| Formula | Symmetry | Case | Method | Remark | Result |
|---|---|---|---|---|---|
| monoclinic ZrO2 | - | O-site Cl complexed with Zr-site Al | PBE0 | the host may rearrange around Al_Zr–Cl_O(+4); the host may rearrange around Al_Zr(+1); the host may rearrange around Cl_O(+3) | association energy (Al_Zr (q = +1) + Cl_O (q = +3) -> (Al_Zr-Cl_O) (q = +4), energy released on pairing) 2.05 eV |
| monoclinic HfO2 | P2_1/c, No. 14 | Hf-site Sr complexed with Hf-site Sn | r²SCAN | some electrons of Sn_Hf–Sr_Hf(-4) may be the host's own | association energy (Sn_Hf (q = -2) + Sr_Hf (q = -2) -> (Sn_Hf-Sr_Hf) (q = -4), energy released on pairing) -0.58 eV |